Task: estimate the TASK on r2SCAN geometries result for SnO2 (P42/mnm) with Mo on 4.17% of the Sn sites (1.1×10²¹ cm⁻³) (periodic array of neutral dopants, at the undoped r2SCAN lattice, no spin-orbit coupling) (remark: not checked against measurements).
Answer: mean energy of the minority-spin Mo d level in the conduction band (above the valence band edge) 4.77 eV, bottom of the minority-spin Mo d level in the conduction band (above the valence band edge) 4.38 eV, top of the minority-spin Mo d level in the conduction band (above the valence band edge) 5.25 eV, filling of the minority-spin Mo d level in the conduction band 0.0 % and share on Mo of the minority-spin Mo d level in the conduction band 70 %

Task: estimate the HSE06 ΔSCF on r2SCAN+rVV10 geometries result for a surface O atom (bonded to H and In, and to Mg of the adsorbate; 0.1 Å above the adsorbate-free surface's top heavy atom) beside the adsorbed product of the step O-Mg(C5H5)* + H2O → O-Mg(OH)* + CpH (earlier: MgCp2 binds at O-H and loses Cp as CpH) on amorphous InGaZnO4 with a surface OH density of 6.9 nm⁻² (surface coverage 0.86 nm⁻²) (remark: its lab check passed, but had no case like this; one small patch, and a learned potential made the glass; the surface is metastable, as it has a lower form; the product may have lower forms).
Answer: core-level O 1s binding energy (from the vacuum level of the adsorbate-free surface, calibrated to one measured line) 536.21 eV and core-level O 1s binding-energy shift (relative to the substrate's own line) 1.67 eV